Task: estimate the PBEsol result for Ba1 Ni1 O6 Sb1 Sr1 (F-43m).
Answer: ΔHf -1.96 eV/atom

Task: estimate the HSE06@PBE result for α-gallium(III) nitride (under biaxial strain of +0.8% in the (10-10) plane).
Answer: theoretical electronic band gap 2.77 eV
In the lab, unstrained GaN (wurtzite, P63mc) shows a band gap of 3.42 eV.

Q: What does LDA give for As1 Ga3 Sb2 (P3m1)?
A: The D(E) averaged from about 0.2 eV below to about 0.2 eV above EF is 0.030 states/eV per atom.

Task: estimate the PBE result for BiVO4 (bismuth orthovanadate) (P2/m).
Answer: ΔHf -1.51 eV/atom

Q: What does PBEsol give for NbTi3Si2Ge2 (Pmmm) (at 7.5 GPa)?
A: The volume is 14.4 Å3/atom.

Q: What does PBE0 give for In1 N2 Sc1 (P3m1)?
A: The theoretical lowest direct band-gap energy E_dir is 3.242 eV.

Task: estimate the PBE result for a sheet of BiSb3Se3Te3 (-1.2% biaxial strain in its plane) (remark: doubtful).
Answer: E_vac − E_VBM 4.78 eV

Q: What does PET-MAD-S 1.6 (machine-learned potential) give for C4 Nb1 Ta3 (R-3m) (under biaxial strain of +1.5% in the (0001) plane)?
A: The energy relative to the unstrained structure is 5.581 meV per atom and the mean in-plane stress (negative in compression) is 5.370 GPa.

Task: estimate the PBE+D3(BJ) result for LiHS (lithium hydrogen sulfide) (Pmc2_1) (-3% strain along [010], no Poisson relaxation).
Answer: energy relative to the unstrained structure 2.785 meV per atom and applied uniaxial stress (σ > 0 for tension) -1.838 GPa

Q: What does PBEsol give for NiCu2Al3 (P4/mmm)?
A: The D(E) averaged from about 0.2 eV below to about 0.2 eV above EF is 0.215 states/eV per atom, the direction-averaged Drude plasma frequency is 6.412 eV, the bare in-plane plasma frequency ωp,ab is 6.657 eV, the bare c-axis plasma frequency ωp,c is 5.889 eV, the orientation-averaged ρλ product is 11.68 10⁻¹⁶ Ω m² and the ρλ figure of merit for basal-plane transport is 10.82 10⁻¹⁶ Ω m².

Q: What does HSE06@PBE give for Al3 As1 Ga3 P5 (P1) (at a pressure of 1 GPa)?
A: The theoretical electronic band gap is 2.21 eV.

Q: What does PBEsol give for NiSi (nickel monosilicide) (Fm-3m)?
A: The D(E) averaged from about 0.2 eV below to about 0.2 eV above EF is 0.568 states/eV per atom, the average band velocity magnitude at EF is 8.158 10⁵ m/s and the ΔE relative to P213 is 469.1 meV per atom.

Q: What does LDA give for Fe1 Mn1 Ni1 Pt1 (Pmmm) (remark: doubtful: it includes the strain energy of another functional's geometry)?
A: The ΔHf is 0.07 eV/atom.

Q: What does PBEsol give for K5Cl3Br2 (R-3m) (+1.2% shear strain between [0001] and [11-20])?
A: The electron effective mass m* is 0.41 m_e.

Q: What does PET-OMAD-S (machine-learned potential) give for As1 I1 K4 (I4/mmm)?
A: The ΔHf is -0.61 eV/atom.

Task: estimate the rev-vdW-DF2 result for Mo1 S2 Se2 W1 (P3m1) (under biaxial strain of -2.4% in the (0001) plane).
Answer: volume 18.7 Å3/atom